Computed values

α-cristobalite SiO<sub>2</sub>(101) with 4.9 Q³ silanols/nm², Cl atom (in Cl2H2NZr; bonded to Zr; one of 2 alike) of the adsorbed product of the step O-ZrCl3* + NH3 → O-ZrCl2(NH2)* + HCl (earlier: ZrCl4 binds at O-H and loses Cl as HCl), surface concentration Γ = 0.61 nm⁻² by r2SCAN+rVV10 (remark: the product may have lower forms) -> internuclear distance of the chlorine-zirconium bond 2.35 angstrom, height h above the top non-H atom of the adsorbate-free slab 2.9 angstrom
atomic Br adsorbed on Si-terminated C49-TiSi2(021) (axes a < c < b) by detailed balance with unit sticking on rev-vdW-DF2 (remark: this method missed its lab check on binding energies) -> desorption rate constant at 200 °C, log10(k/s⁻¹) -20.4, desorption rate constant at 300 °C, log10(k/s⁻¹) -14.4, desorption rate constant at 400 °C, log10(k/s⁻¹) -10.1
GeSi<sub>3</sub> (space group P-4m2), substitutional O impurity at the Ge site, alloy with ordered site occupancies by DD-RSH-CAM -> O–Si nearest-neighbour bond length for charge 0 1.68 angstrom, displacement of O from the lattice site in charge state 0 1.17 angstrom, O–Si nearest-neighbour bond length for charge -1 1.66 angstrom, displacement of O from the lattice site in charge state -1 1.22 angstrom
glassy InGaZnO<sub>4</sub>, O atom (bonded to 1 Ga and 3 Zn; to 1 Ga and 2 Zn without the defect; 1.67 Å from the defect) at an O vacancy (charge +2; the missing O was bonded to 1 In and 3 Zn; nearest metals Zn at 2.0 Å, Zn at 2.1 Å, In at 2.3 Å, Zn at 2.6 Å and In at 3.2 Å) by r2SCAN (remark: such values missed their lab check; a learned potential made the glass) -> ¹⁷O C_Q -1.95 MHz, asymmetry parameter η of the electric field gradient tensor 0.88
single Co adatom on the Ni(111) surface by RPBE (remark: the same calculation in r2SCAN+rVV10 missed its lab check on metal adatoms) -> adatom adsorption energy E<sub>ads</sub> (gas-phase atom as zero, negative if bound) -3.103 eV
gaseous Te(SiMe3), name: (trimethylsilyl)tellurium by CCSD(T)//ωB97X-D3(BJ) (remark: not checked against measurements) -> IE_v 8.17 eV, adiabatic ionisation energy 7.94 eV, electron affinity at the fixed neutral geometry 2.07 eV, adiabatic electron affinity (EA_a) 2.23 eV, VDE of the anion 2.40 eV
amorphous oxide with a metal composition of In:Ga:Zn = 3:1:2, O atom (bonded to 2 In and 1 Zn; to 3 In and 1 Zn without the defect; 2.58 Å from the defect) at an O vacancy (charge 0; the missing O was bonded to 2 In and 1 Ga; nearest metals Ga at 1.5 Å, In at 1.8 Å, In at 2.5 Å, Ga at 3.4 Å and Zn at 3.5 Å) by HSE06 on r2SCAN geometries (remark: such values missed their lab check; a learned potential made the glass) -> ¹⁷O C_Q 5.06 MHz
neutral Pt atom interacting with a neutral Bi atom in vacuum, unrestricted formalism, lowest electronic state obtained by scalar-relativistic r2SCAN -> expectation value of the total spin-squared operator S² at r = 1.6 Å 0.76, expectation value of the total spin-squared operator S² at r = 1.8 Å 0.76, expectation value of the total spin-squared operator S² at r = 2 Å 0.76, expectation value of the total spin-squared operator S² at r = 2.2 Å 0.76, expectation value of the total spin-squared operator S² at r = 2.4 Å 0.78